{"formula": "MnFeP2Te6", "case": "sheet", "xc": "r²SCAN", "magnetization M [μ_B/atom]": 0.50}
{"formula": "kappa-Fe3AlC", "sg": "Pm-3m, #221", "case": "+1.5% strain along [001], no Poisson relaxation", "xc": "GGA-PBE", "magnetization M [μ_B/atom]": 0.59}
{"formula": "Ba2HgFeS4", "sg": "P4/mmm, #123", "case": "+1% biaxial (110) strain at constant perpendicular cell length", "xc": "GGA-PBEsol", "magnetization M [μ_B/atom]": 0.40}
{"formula": "SrLaFe2O6", "sg": "R32, #155", "xc": "PBEsol+U", "magnetization M [μ_B/atom]": 0.90}
{"formula": "VPtS4", "sg": "P2/m, #10", "xc": "r²SCAN", "magnetization M [μ_B/atom]": 0.19}
{"formula": "ScVAs2", "sg": "R-3m, #166", "xc": "revPBE", "magnetization M [μ_B/atom]": 0.42}
{"formula": "RuFe6", "sg": "C2/m, #12", "case": "+1.5% uniaxial strain parallel to [010]", "xc": "GGA-PBEsol", "magnetization M [μ_B/atom]": 2.03}
{"formula": "IrCo2", "sg": "C2/c", "xc": "GGA-PBE", "remark": "doubtful", "magnetization M [μ_B/atom]": 1.13}
{"formula": "Na2NiTiO4", "sg": "P2/m, #10", "case": "+1.5% isotropic strain within the (100) plane", "xc": "HSE", "magnetization M [μ_B/atom]": 0.25}
{"formula": "MgMnOSe", "sg": "Pm", "case": "+1% biaxial strain in the (010) plane", "xc": "GGA-PBE", "magnetization M [μ_B/atom]": 0.00}
{"formula": "KRbCo2O3", "sg": "R-3m", "case": "on the lattice of KRbSn2O3", "xc": "vdW-DF-C09", "magnetization M [μ_B/atom]": 0.41}
{"formula": "LiScFe2O4", "sg": "P4/mmm, #123", "xc": "r²SCAN", "magnetization M [μ_B/atom]": 0.84}